PBEsol on HSE06 geometries run on corundum (Al2O3), H–Ca defect pair (H_i–Ca_Al), net charge +2, spin quantum number 1, approx. C1 local symmetry finished: total spin population on the Al atoms = -0.01 electrons, total spin population on the Ca atoms = 0.03 electrons, total spin population on the H atoms = 0.00 electrons, total spin population on the O atoms = 1.98 electrons